Boltzmann transport at a constant relaxation time (r2SCAN's bands fitted to HSE06's, with spin-orbit coupling) predicts that GaSi2As (R3m) has a maximum n-type power factor at 300 K (τ = 10 fs) of 16.3 μW/(cm K²), a peak thermoelectric power factor (PF) for electrons along the most favorable axis at 300 K with a constant relaxation time of 10 fs of 24.4 μW/(cm K²), a p-type PF_max (300 K, τ = 10 fs) of 2.0 μW/(cm K²), a p-type PF_max (best axis, 300 K, τ = 10 fs) of 2.5 μW/(cm K²), an electron conductivity effective mass m*c (n = 10²⁰ cm⁻³, T = 300 K) of 0.36 m_0 and a CRTA Seebeck coefficient α at an n-type carrier density of 10²⁰ cm⁻³ and 300 K of -142 uV/K.